DFT results

CeCs$_{2}$As$_{2}$O$_{6}$ (C2/m) / r2SCAN+rVV10 shifted to the HSE06 gap / calculated blueshift of the absorption onset from the bandgap 0.20 eV / threshold energy for direct absorption of 10 per micrometer 2.90 eV / α$_{direct}$ at λ = 589 nm 0.00 per μm / ideal PCE at 0.5 μm absorber thickness (direct transitions only) 8.4 %
orthorhombic caesium calcium iodide / r2SCAN+rVV10 / hole effective mass along the b axis 1.7 m₀ / hole effective mass along [001] 2.9 m₀ / m$_{h}$* (∥ a) 3.3 m₀
AuCs$_{3}$O$_{2}$ (P2$_{1}$/c) / r2SCAN+rVV10 / average QTAIM atomic volume of Cs 34.8 Å3 / average QTAIM atomic volume of Au 30.8 Å3 / average QTAIM atomic volume of O 16.6 Å3
Sn$_{2}$InZnBa (I-4m2) / r²SCAN / optical dielectric constant (real part, 633 nm) -1.1 / imaginary relative permittivity (2nk) at 633 nm 31
AuGeTe (Pmn21) / r2SCAN+rVV10 / V$_{zz}$(Ge) -8.07 ×10²¹ V/m² / asymmetry parameter of the electric field gradient at Ge 0.68 / modulus of the germanium nuclear quadrupole coupling e²Qq/h 38.2 MHz / frequency of the uppermost Ge NQR line 6.12 MHz / V$_{zz}$(Te) 6.01 ×10²¹ V/m² / asymmetry parameter of the electric field gradient at Te 0.19
SrPb3Br8 (R-3m) / HSE06 / calculated E$_{gap}$ 3.66 eV
C$_{16}$H$_{38}$Cl$_{2}$CuN$_{6}$O$_{8}$ (P-1) / r2SCAN+rVV10 / nearest-neighbour N–H distance 1.02 Å / nearest-neighbour H–C distance 1.09 Å / nearest-neighbour N–C distance 1.43 Å / nearest-neighbour O–Cl distance 1.44 Å / nearest-neighbour N–Cu distance 2.00 Å
CsBrF$_{2}$ (Pnma) / HSE06 / calculated E$_{gap}$ 5.14 eV